Simulation summary

Cu3TlSe2, film with its surfaces parallel to the (100) planes, about 14 Å thick, with sulfur in place of the outermost selenium
functional: HSE06
ionization energy: 4.4 eV

Zr6NbMoC8 (space group C2/m)
functional: r²SCAN-L
density of states within about 0.4 eV of the Fermi level: 0.254 states/eV per atom

Y3GaO (space group Cmcm)
functional: r2SCAN
formation energy: -1.6 eV per atom

Zr2TiNb3N6 (space group P3m1), neutral Ti-on-Nb antisite (site 2 of 3), 48-atom cell
functional: HSE06
density of states within about 0.4 eV of the Fermi level: 0.285 states/eV per atom